Calculated properties

RPA+ on r²SCAN's orbitals gives nickel hopping between interstitial positions in hexagonal lanthanum(III) oxide (net charge 0) (remark: this method missed its lab check) a migration energy barrier E_m within the (0 0 1) plane of 0.60 eV.